HfTiCo3GeSi3 [Pm], +4.5% shear strain between [010] and [001] by MACE-MPA-0 (machine-learned potential) (remark: doubtful: it relaxed to a cell whose proportions differ from the given one's by over 8%) -> strain energy E_s 5.807 meV per atom, stress in shear 3.011 GPa